Formula, Space group, System, Theory, Remark, Lowest zone-centre optic mode frequency (negative when imaginary) [cm⁻¹]
rhombohedral Cu3InO2, "R-3m, No. 166", at p = 10 GPa, PBEsol, -, 62.75
Sc4InGaN6, C2/m, -, PET-MAD-S 1.6 (machine-learned potential), -, 106.9
monoclinic VSrAs2, "P21/c, No. 14", -, PET-OMat-S (machine-learned potential), -, 30.23
trigonal ordered InP0.5As0.5, "P3m1, No. 156", -, PBE, -, 36.13
cubic Na3SbSe4, -, under biaxial strain of +2% in the (001) plane, PBEsol, -, 51.31
NaO, P42/mmc, -, PBEsol, -, -780.1
trigonal AlCuCo, "P3m1, No. 156", -, EAM (force field), doubtful: it relaxed to a cell whose proportions differ from the given one's by over 8%, 88.87
rhombohedral Al2GaScO6, "R3, No. 146", -, MACE-MPA-0 (machine-learned potential), -, 198.0
HfSnS4, Pc, -, SevenNet-l3i5 (machine-learned potential), -, 46.46
orthorhombic ZrGeO4, "Cmmm, No. 65", -, AM05, -, 110.7
rhombohedral GeC, "R-3m, No. 166", in the SiC lattice, PET-OMat-S (machine-learned potential), -, 124.3
tetragonal Al2Pt8Te, "P4/mmm, No. 123", -, SevenNet-0 (machine-learned potential), -, 23.46
monoclinic ordered AlTa0.5Nb0.5O4, "Cm, No. 8", -, MACE-MPA-0+D3(BJ) (machine-learned potential), -, 101.9
rhombohedral GaIn2ScO6, "R3, No. 146", under biaxial strain of -3.6% in the (0001) plane, PBE, -, 129.8
monoclinic GaZnS2Cl, "P2/m, No. 10", -, PBE, -, -118.8
trigonal Al3CuPt, "P-3m1, No. 164", -, SevenNet-l3i5 (machine-learned potential), -, 46.56